[DFT (r2SCAN)] naquite (iron monosilicide), (0 0 1)-oriented surface, 15.6-Å-thick slab (remark: doubtful): mean distance to the closest neighbouring atom = 2.265 Å, height difference between the highest and lowest nuclei in the film = 13.99 Å, shortest interatomic distance = 2.251 Å
[DFT (PBE)] FeB-type titanium monosilicide(0 0 1) slab (Pnma, #62), 7.5-Å-thick slab: mean distance to the closest neighbouring atom = 2.464 Å, height difference between the highest and lowest nuclei in the film = 6.641 Å, shortest interatomic distance = 2.375 Å
[DFT (PBEsol)] B2 cesium bromide(1 1 0) slab, 9.0-Å-thick slab: mean distance to the closest neighbouring atom = 3.637 Å, height difference between the highest and lowest nuclei in the film = 5.943 Å, shortest interatomic distance = 3.625 Å
[DFT (PBEsol)] Mg₃Zn₂O₅(1 0 0) slab (C2/m, #12), 12.9-Å-thick slab: mean distance to the closest neighbouring atom = 2.010 Å, height difference between the highest and lowest nuclei in the film = 11.85 Å, shortest interatomic distance = 1.893 Å
[DFT (PBEsol)] ZrGa2-type TiAl₂(0 1 0) slab, 18.1-Å-thick slab: mean distance to the closest neighbouring atom = 2.709 Å, height difference between the highest and lowest nuclei in the film = 16.27 Å, shortest interatomic distance = 2.663 Å
[DFT (PBEsol)] WGeSi(1 1 0) slab (I4mm, #107), 11.5-Å-thick slab: mean distance to the closest neighbouring atom = 2.555 Å, height difference between the highest and lowest nuclei in the film = 9.557 Å, shortest interatomic distance = 2.484 Å
[PBE+D3(BJ)] β-gallium selenide, two-dimensional crystal, layer number N = 1: mean distance to the closest neighbouring atom = 2.469 Å, distance between the outermost atomic planes = 4.834 Å, a = 3.777 Å
[DFT (PBEsol)] TiMoSi₂(1 0 0) slab (Pmn2₁, #31), 7.9-Å-thick slab: mean distance to the closest neighbouring atom = 2.431 Å, height difference between the highest and lowest nuclei in the film = 5.957 Å, shortest interatomic distance = 2.341 Å
[DFT (PBE)] Cs₂PtCl₃I₃(112̄0) slab (R3m, #160), 12.1-Å-thick slab: mean distance to the closest neighbouring atom = 2.760 Å, height difference between the highest and lowest nuclei in the film = 11.74 Å, shortest interatomic distance = 2.389 Å
[DFT (PBEsol)] CaCoNiP₂(1 0 0) slab (I4̄m2, #119), 3.8-Å-thick slab: mean distance to the closest neighbouring atom = 2.257 Å, height difference between the highest and lowest nuclei in the film = 2.312 Å, shortest interatomic distance = 2.127 Å
[DFT (PBE)] RuCo5Ni (Cm), (010) surface, 6.3 Å film: mean distance to the closest neighbouring atom = 2.405 Å, height difference between the highest and lowest nuclei in the film = 4.938 Å, shortest interatomic distance = 2.367 Å
[DFT (PBEsol)] Ge3SSeTe (P3m1), (11-20) surface, 7.9 Å film: mean distance to the closest neighbouring atom = 2.546 Å, height difference between the highest and lowest nuclei in the film = 6.474 Å, shortest interatomic distance = 2.434 Å